[DFT-r2SCAN] Al3Pt4Ti (I4/mmm, tetragonal), lattice fixed to that of TiRu4Al3: lowest ω_opt(Γ) (< 0 if imaginary) = 47.36 cm-1
[r²SCAN+D3(BJ)-ATM] ordered Ca0.25Sr0.75S (P4/mmm, tetragonal), -1.5% biaxial strain parallel to (100): lowest ω_opt(Γ) (< 0 if imaginary) = 62.95 cm-1, mean clamped-ion dielectric constant = 4.415, static refractive index n(0) averaged over directions = 2.101
[DFT-PBEsol] AlGaIn2Se4 (C2, monoclinic), +3% biaxial strain parallel to (001): lowest ω_opt(Γ) (< 0 if imaginary) = 25.35 cm-1, mean clamped-ion dielectric constant = 10.09, static refractive index n(0) averaged over directions = 3.177
[GFN1-xTB (tight binding)] GaAl3As2PSb (Cm): lowest ω_opt(Γ) (< 0 if imaginary) = 44.54 cm-1